hexagonal Ir3LaB2 (space group P6/mmm, #191), r2SCAN-relaxed structure / PBEsol + Boltzmann transport with a constant mean free path (remark: the same calculation in r2SCAN missed its lab check; so anisotropic that a polycrystal's value can lie far from the mean) / apparent carrier density from the size of the mean Hall coefficient at 295 K: 2.25 ×10²² cm⁻³ / Hall mobility at 295 K per nm of mean free path: 1.73 cm²/(V s)
the gas-phase dissociative electron attachment e⁻ + CClBrI2 → CClI2⁻ + Br / B2GP-PLYP-D3(BJ)//ωB97X-D3(BJ) (remark: not checked against measurements) / thermochemical threshold energy at 0 K: -0.05 eV
free pair of neutral copper and bromine atoms, lowest-energy electronic solution found, vs. two non-interacting atoms / scalar-relativistic PBE0 (remark: not checked against measurements) / interaction energy (0.25 Å apart): 10326.1 eV / interaction energy (0.3 Å apart): 6811.5 eV / interaction energy (0.35 Å apart): 4491.9 eV / interaction energy (0.4 Å apart): 3087.2 eV / interaction energy (0.45 Å apart): 2212.4 eV / interaction energy (0.5 Å apart): 1616.4 eV
one He atom on free-standing graphene with a Stone-Wales defect / transition-state theory on r2SCAN+rVV10 (remark: not checked against measurements; rough, by a factor of ten or more; no tunnelling) / log10 of the rate of crossing the barrier through the sheet in s⁻¹ (per opening, from the gas at 1 bar, 25 °C): -87.9 / log10 of the prefactor for crossing the barrier through the sheet in s⁻¹ (per opening, from the gas at 1 bar, 25 °C): 4.2 / log10 of the rate of crossing the barrier through the sheet in s⁻¹ (per opening, from the gas at 1 bar, 400 °C): -35.4 / log10 of the prefactor for crossing the barrier through the sheet in s⁻¹ (per opening, from the gas at 1 bar, 400 °C): 5.4
gas-phase reaction AlH2(NHtBu) → AlH + tBuNH2 / ωB97M(2)//PBE0-D3(BJ) (remark: not checked against measurements) / activation enthalpy at 298 K (one step): 287.5 kJ/mol
NiCl2(10-14) slab with one more NiCl2 unit, reaction Ni(hfac)* + Cl* → NiCl(hfac)(g) at the added Ni atom (originally bonded to 4 Cl), 1.44 nm² slab cell / RPBE//r2SCAN+rVV10 (remark: not checked against measurements) / desorption energy of the etch product: -0.14 eV
substitutional Ta at the Mo site 1.7 Å below the Si-terminated (10-11) surface of hexagonal MoSi2 / rev-vdW-DF2 / height of Ta above the clean surface's top atoms: -1.55 Å / displacement of Ta from the lattice site: 0.12 Å / distance from Ta to the nearest Si: 2.62 Å / Bader charge of Ta: 0.85 e / largest displacement of a host atom: 0.09 Å
an isolated pair of neutral Br and Au atoms, lowest electronic state found, spin-unrestricted / scalar-relativistic r2SCAN / net number of unpaired spins (0.4 Å apart): 2 / net number of unpaired spins (0.45 Å apart): 0.00 / net number of unpaired spins (0.5 Å apart): 0.00 / net number of unpaired spins (0.8 Å apart): 0.00 / net number of unpaired spins (0.9 Å apart): 0.00 / net number of unpaired spins (1 Å apart): 0.00
BOC(CF3)(CHC(CF3)(O))* dissociation to B* + hfac* on the (111) facet of copper, hfac: hexafluoroacetylacetonate / rev-vdW-DF2 / B-O distance in the transition state (breaking bond): 2.38 Å / magnitude of the transition state's imaginary frequency (rigid slab): 43 cm-1 / net Bader charge on the adsorbate in the transition state: -0.75 e / zero-point correction to the forward barrier: -0.03 eV
a shorted capacitor of wurtzite AlN (0001) between N-ended TiN(111) electrodes, 8 cation planes thick, rock-salt TiN strained to fit the film, abrupt single-domain model, planes counted from the interface that the polarization points away from / r2SCAN+rVV10 (remark: not checked against measurements; an electrode reconstructed) / density of states at the Fermi level in cation plane 7: 0.00023 per eV per cation / density of states at the Fermi level in cation plane 8: 0.0023 per eV per cation
aqueous reaction of OH⁻ and N(CH3)4⁺ with Si(OH)3-NH2 (a model cluster for Si3N4) that breaks the Si–N bond, associative route in 1 M pre-associated etchant with 3 extra explicit solvent waters / PBE0-D3(BJ)/SMD//B3LYP-D4 (remark: this method missed its lab check; the change with temperature is unreliable; ωB97M-V's Si-N barriers are far below those from measured etch rates) / log10 of the Eyring rate per bond in s⁻¹ (80 °C, 1 mol/L of preassociated etchant): 4.7
bulk Si (Fd-3m) containing Tl_Si defects at a site fraction of 1.56% (7.7×10²⁰ cm⁻³), non-SOC calculation, ordered array of neutral impurities, host at its undoped r2SCAN lattice constants / DFT (r2SCAN) (remark: not checked against measurements) / calculated band gap of the undoped host: 0.779 eV
cubic AlSb (space group F-43m, #216), (110) APB, compressed by 3% perpendicular to the plane, with the work term for that constant stress included / PBEsol on r2SCAN geometries (remark: not checked against measurements) / fault energy: 411 mJ/m²
three-step thermal ALD of Al3Sc with ScBr3, AlCl3 and H2 pulses, in that order, on Al3Sc(111) with mixed Al–Sc termination, doses: 10 Pa for 2 s then 100 Pa for 10 s then 100 Pa for 10 s, with 5 s purges / a mean-field microkinetic model on r2SCAN+rVV10//rev-vdW-DF2 (worse than guessing on published processes) (remark: this model missed its lab check; saturation is unsure, as dense layers rebuild the surface; no growth of Al3Sc, with solid ScCl3 favoured; that may be false, as this functional puts deposition too far uphill) / net Al growth per cycle (100 °C): 0.00 atoms/nm² / net Sc growth per cycle (100 °C): 0.00 atoms/nm² / net Al growth per cycle (200 °C): 0.00 atoms/nm² / net Sc growth per cycle (200 °C): 0.00 atoms/nm²
Co_3 on clean InP(110), lowest-energy structure found, surface reactions included / r2SCAN+rVV10 (remark: an atom lies within the surface; it reacts with the surface, and a lower structure may well be missing) / shortest Co-Co distance within the cluster: 2.49 Å / shortest distance to a surface P atom: 2.14 Å / net Bader charge on the cluster: 0.50 e / net Hirshfeld spin moment on the cluster: 3.0 μB / adhesion energy against the free cluster frozen in this shape (positive if bound): 8.03 eV
free pair of neutral magnesium and xenon atoms, lowest-energy electronic solution found, vs. two non-interacting atoms / scalar-relativistic PBE0 (remark: not checked against measurements) / interaction energy (0.2 Å apart): 11278.1 eV / interaction energy (0.25 Å apart): 6962.9 eV / interaction energy (0.3 Å apart): 4640.8 eV / interaction energy (0.35 Å apart): 3228.8 eV / interaction energy (0.4 Å apart): 2285.1 eV / interaction energy (0.45 Å apart): 1656.7 eV
tBuCOOH adsorbed on bare RuO2(110), coverage 0.85 per nm², intact / rev-vdW-DF2 (remark: the same calculation in r2SCAN+rVV10 missed its lab check; at best metastable, as a reacted form is lower in r2SCAN+rVV10) / adsorption energy (negative if bound): -0.84 eV
bare TiN(100), SiH2I2 adsorbed on a full inhibitor layer of aniline (bound by aniline → C6H6N* + ½ H2; 4.5 per nm²), 1.78 nm² cell / rev-vdW-DF2//r2SCAN+rVV10 (remark: not checked against measurements) / molecular adsorption energy (negative if bound): -0.32 eV
cubic TiC (space group Fm-3m, #225), ruthenium at an interstitial site / PBEsol on r2SCAN geometries (remark: not checked against measurements) / solution energy (against bulk Ru): 7.59 eV
amorphous In-Ga mixed oxide with a molar In-to-Ga ratio of 1:2, In atom (neighbours O at 2.06, 2.09, 2.10, 2.14 and 2.22 Å; nearest metal Ga at 3.13 Å; 2.52 Å from the defect) at interstitial H (charge 0; as H on metal; nearest metals Ga at 2.1 Å, Ga at 2.5 Å, In at 2.5 Å, Ga at 2.6 Å and Ga at 3.1 Å) / HSE06 on r2SCAN geometries (remark: a learned potential made the glass; this form is never the stable one in HSE06) / net s spin on the atom (in its PAW sphere): -0.004 electrons / net p spin on the atom (in its PAW sphere): -0.004 electrons / net d spin on the atom (in its PAW sphere): 0.001 electrons
reactant complex of the gas-phase protolysis Ir(acac)(cod) + HI → Ir(cod)I + Hacac, singlet; Hacac: acetylacetone (enol), acac: acetylacetonate, cod: 1,5-cyclooctadiene / ωB97X-D3(BJ) / H-O distance (bond that the reaction forms): 2.62 Å / H-O Mayer bond order (bond that the reaction forms): 0.00
hexagonal Pd2Si (space group P-62m, #189), isolated 0.55 nm thick (0001) slab, [1-100] transport at 300 K, slab of 3 atomic layers, each face cut at a mixed Pd–Si layer 1.75 Å above the next such layer / DFT (r2SCAN) (remark: not checked against measurements) / ballistic conductance per width: 5.06 G₀/nm / ballistic conductance per cross-sectional area: 0.720 ×10¹⁵ S/m² / ratio to the bulk's ballistic conductance per area: 2.05 / ratio to the bulk's conductivity (at the same constant relaxation time): 1.28
bare Pt(111), reaction BuPO3H2 → O2P(OH)Bu* + H* (by O-H scission; BuPO3H2 = butylphosphonic acid), 1.07 nm² cell / optB88-vdW//r2SCAN+rVV10 (remark: not checked against measurements; its electronic state is in doubt) / reaction energy (from the separated reactants to the adsorbed products): -1.20 eV
amorphous In-Zn mixed oxide with a molar In-to-Zn ratio of 1:1, O atom (bonded to 3 In and 1 Zn; 2.49 Å from the defect) at interstitial H (charge -1; as a hydroxyl; nearest metals Zn at 2.3 Å, In at 2.5 Å, In at 2.6 Å, In at 2.8 Å and In at 2.8 Å) / DFT (r2SCAN) (remark: such values missed their lab check; a learned potential made the glass; metals trap two of the electrons, and in HSE06 such forms are almost never as stable as charge +1; includes a lasting rearrangement of the glass) / quadrupole coupling C_Q of ¹⁷O: -1.54 MHz / field-gradient asymmetry η: 0.66
SiBr2Cl adspecies on the Si termination of NbSi2(10-12) / optB88-vdW//rev-vdW-DF2 (remark: the same calculation in rev-vdW-DF2 missed its lab check; some starts fell apart, so it may be short-lived) / formation energy (against HCl(g), SiH4(g), HBr(g) and H2(g)): -3.50 eV
hexagonal Ti (space group P63/mmc, #194), boron diffusing interstitially / DFT (r2SCAN) (remark: this method missed its lab check on diffusivities) / migration barrier for diffusion within the (001) plane (without zero-point energy): 1.28 eV / migration barrier for diffusion within the (001) plane (with zero-point energy): 1.24 eV
the reaction MoO(NH3)Cl2* → MoO(HCl)(NH2)Cl* on Mo/N-terminated β-Mo2N(001) / rev-vdW-DF2 (remark: this method puts whole depositions too far uphill) / reaction energy (each species adsorbed separately): 1.42 eV
Al(N(CH3)2)3Cl → Al(N(CH3)2)3 + Cl (all species adsorbed, Al3Ta(110), Al termination) / RPBE//rev-vdW-DF2 (remark: this method puts whole depositions too far uphill) / reaction energy (each species adsorbed separately): -0.52 eV
gas-phase reaction Ti(NEt2)4 + NH3 → Ti(NH2)(NEt2)3 + HNEt2 / r2SCAN-D4//PBE0-D3(BJ) (remark: not checked against measurements) / reaction enthalpy at 298 K: -2.9 kJ/mol
gaseous Hf(CF3)(OMe)3, name: trimethoxo(trifluoromethyl)hafnium / ωB97M-V//ωB97X-D3(BJ) (remark: the ion is at best metastable) / Hf 5d share of the extra electron's orbital in the relaxed anion: 59 % / Hf 6s share of the extra electron's orbital in the relaxed anion: 29 % / share of the extra electron's orbital in the relaxed anion that lies outside the free atoms' occupied shells: 5 % / root-mean-square radius of the extra electron's orbital in the relaxed anion: 1.9 Å
gaseous PdI, name: palladium monoiodide / ωB97X-D3(BJ) / Hirshfeld charge on the Pd atom: 0.42 e / Hirshfeld charge on the I atom: -0.42 e / Hirshfeld spin population on the Pd atom: 0.83 / Hirshfeld spin population on the I atom: 0.17
NO on the fully Si–OH terminated 4H-SiC(0001) surface, molecular adsorption, coverage 1.02 nm⁻² / r2SCAN+rVV10 (remark: an idealized termination) / shortest nonbonded distance from adsorbate N to surface H: 2.42 Å / largest change in N-O bond length on adsorption: 0.000 Å